Compound; Symmetry; Case; Method; Remark; Result
CsTlF2; C2/m; (001) surface, 10.8 Å film; mTASK; doubtful; theoretical bandgap energy 5.55 eV
BaO6Br2; C2/c; neutral Ba vacancy, 36-atom cell; DFT-r2SCAN; -; "mean outward relaxation of the nearest neighbours around the defect 0.109 Å; largest displacement magnitude among host-lattice atoms 0.353 Å"
Y3IrNi2Al3; P-62m; -; PET-OMat-S (machine-learned potential); -; "polycrystalline shear modulus in the Voigt-Reuss-Hill approximation 22.63 GPa; aggregate Young's modulus Y (VRH) 62.89 GPa; elastic stiffness coefficient c11 126.7 GPa; elastic stiffness coefficient c12 67.48 GPa; elastic stiffness coefficient c13 92.06 GPa; elastic stiffness coefficient c33 99.51 GPa"
B2 VRu; -; Y dopant on a vanadium site, 1/16 substitution; DFT-r2SCAN; -; ΔE_sub 0.83 eV
Ta2Co3Ru; R-3m; -; vdW-DF-C09; -; theoretical bandgap energy 0.00 eV
titanium copper gallium nitride (Ti4CuGaN2); P-6m2, no. 187; neutral Cu self-interstitial, 32 atoms per supercell, pure elements as reference; WC; doubtful: it includes the strain energy of another functional's geometry; ΔEf -0.56 eV
tin phosphide (Sn3P4); R-3m, no. 166; neutral Sn vacancy (6-fold site), 28-site supercell; DFT-r2SCAN; -; "mean outward relaxation of the nearest neighbours around the defect -0.118 Å; largest displacement magnitude among host-lattice atoms 0.118 Å"
Cd2OS; Pnma, no. 62; Cu dopant on a Cd site (4-fold site), 1/16 substitution; DD-RSH-CAM; -; "theoretical maximum bandgap in the neighbourhood of the Fermi energy 1.583 eV; theoretical highest occupied to lowest unoccupied eigenvalue gap 1.583 eV; net spin magnetisation per cell 1 Bohr magnetons; maximum local spin moment 0.891 Bohr magnetons"
Pt-Pd compound Pt3Pd; P63/mmc, no. 194; (0001) face, thickness t = 7.0 Å; v2-sregTM; -; electronic DOS in a window of about ±0.2 eV centered on the Fermi energy 1.943 states/eV per atom
indium gallium silicide (In8GaSi); P1, no. 1; -; DFT-HSE06; -; E_form 0.12 eV/atom
titanium tantalum niobium oxide (Ti2TaNbO8); Cm, no. 8; N dopant on an O site (site 1 of 8), 1/32 substitution; DFT-HSE06; doubtful: the run may have ended in a false, metastable or unconverged electronic or spin state; electronic DOS in a window of about ±0.4 eV centered on the Fermi energy 0.153 states/eV per atom
Pt5Se9Te; Cm, no. 8; ultrathin sheet, 1L nanosheet; PET-OMat-S (machine-learned potential); doubtful: it includes the strain energy of another functional's geometry; E_form -0.38 eV/atom
Zr-Co-Sn compound Zr2Co2Sn; P4/mbm, no. 127; -; HSEsol; -; theoretical bandgap energy 0.00 eV
HfZrS2Te2; Cm, no. 8; -; DFT (LDA); doubtful: it includes the strain energy of another functional's geometry; E_form -1.26 eV/atom
ScAlN2; P2/m; neutral H interstitial, 24-atom cell; DFT-r2SCAN; -; largest displacement magnitude among host-lattice atoms 0.237 Å
Ba2Pd4SbS7; P1; far pair; DFT-PBEsol; doubtful: the reference from which the result counts may be unsound; pair association energy (negative favors association) -1.123 eV
CdSnAsSb; Cc, no. 9; (010) face, thickness t = 4.5 Å; HSEsol; -; IP 5.46 eV
Li12Cu3Se2Br13; P1, no. 1; dopants close together; TM; doubtful: it includes the strain energy of another functional's geometry; pair association energy (negative favors association) 1.132 eV
Ag8Cu8Ti4SeS15; Cm, no. 8; -; DFT (LDA); -; "theoretical maximum bandgap in the neighbourhood of the Fermi energy 1.162 eV; theoretical highest occupied to lowest unoccupied eigenvalue gap 1.162 eV"
magnesium cadmium telluride (MgCd6Te7); Cm, no. 8; -; DFT-HSE06; -; "theoretical maximum bandgap in the neighbourhood of the Fermi energy 1.703 eV; theoretical highest occupied to lowest unoccupied eigenvalue gap 1.703 eV"
NbCl2BrI; Immm, no. 71; neutral Br vacancy, 30-site supercell; BEEF-vdW; -; "net spin magnetisation per cell 1 Bohr magnetons; maximum local spin moment 0.727 Bohr magnetons"
potassium mercury chloride (K2HgCl4); C2/m, no. 12; (010) face, thickness t = 4.2 Å; DFT-HSE06; -; "mean nearest-neighbour (NN) spacing 2.651 Å; z_max − z_min of the slab's atomic positions 3.713 Å; minimum atomic pair distance r_min 2.474 Å"
barium hafnium titanium oxide (Ba3HfTi2O9); P-3m1, no. 164; Ni dopant on a Ti site, 1/4 substitution; r2SCAN+rVV10; -; "theoretical maximum bandgap in the neighbourhood of the Fermi energy 1.396 eV; theoretical highest occupied to lowest unoccupied eigenvalue gap 1.396 eV"
lithium uranium oxide (Li4UO5); I4/m, no. 87; (110) face, thickness t = 9.5 Å; r2SCAN+SOC; doubtful: it includes the strain energy of another functional's geometry; surface energy γ 0.59 J/m2